* SrCaV2O6 (Pmn21), wavelength: 633, thickness: 10: r2SCAN lowest of the three principal plasma energies 2.64 eV, middle principal plasma frequency normalised by the highest 1, transparency bandwidth above the lowest plasmon energy 1.40 eV, 633 nm reflectivity 10 %, localised surface plasmon Q factor (−ε1/ε2) for 633 nm light 0.00, perceptual lightness L* 45
* IrPdIn2 (P4/mmm, tetragonal): r²SCAN+rVV10, with independent particles film extinction coefficient at 193 nm 2.19, thin-film refractive index (n) at λ = 193 nm 2.04, thickness for OD 3 at 193 nm 48 nm
* Ti2Nb2Te (P4/nmm, tetragonal): r²SCAN+rVV10 theoretical density 6.86 g cm⁻³, decomposition energy ΔEd (compound minus competing phases) 99 meV atom⁻¹, cohesive energy Ec 5.44 eV atom⁻¹, DOS(EF) 0.80 per eV per atom
* Be12SiB6 (Pmm2, orthorhombic): r²SCAN, from the optical spectrum free-carrier plasma frequency ωp 4.04 eV